N_Si–H complex near the Si(001)/Si$_{3}$N$_{4}$ interface, in the silicon, 2.1 Å away from interface 1 | r2SCAN (remark: one site in one model; this method missed its lab check) | N–H bond length in charge state 0: 1.015 angstrom | harmonic N-H stretch wavenumber, charge state 0: 3487 cm^-1 | anharmonic N-H stretch vibration wavenumber, q = 0: 3324 cm^-1 | harmonic N-D stretch wavenumber at charge state 0: 2548 cm^-1 | N-D stretch frequency including anharmonicity, defect charge 0: 2461 cm^-1